At the DD-PBE0 on HSE06 geometries level, interstitial Rh in monoclinic HfO2 (space group P21/c) (charge +2, spin 1/2, about Ci symmetry, nucleus: O with 3 Hf at 2.04 to 2.12 Å, 4.99 Å from the atom with the most spin, mean of 2 alike) shows an a_iso(¹⁷O) of -0.95 MHz, a ¹⁷O dipolar hyperfine coupling T (A∥ = a_iso + 2T) of -0.62 MHz, an oxygen-17 quadrupole coupling constant (QCC) of -0.76 MHz and a site spin magnetisation (Voronoi-cell integration) of 0.003 electrons.